DFT results

With r2SCAN molecular dynamics, we obtain for the recoil ejection of B from the surface of free monolayer of h-BN (kick 50° from the outward normal at a random open azimuth to the B atom, which has 3 B-N bonds to the surface and is outermost, 4.06 nm² cell at 0 K, one trajectory after a recoil of 20.46 eV) an E_kin,⊥ of the B atom at 4.53 fs of 7.53 eV, an E_kin,⊥ of the B atom at 8.9 fs of 5.70 eV, an E_kin,⊥ of the B atom at 15.17 fs of 3.03 eV, an E_kin,⊥ of the B atom at 21.81 fs of 2.19 eV, an E_kin,⊥ of the B atom at 32.14 fs of 0.95 eV and an E_kin,⊥ of the B atom at 49.56 fs of 0.22 eV.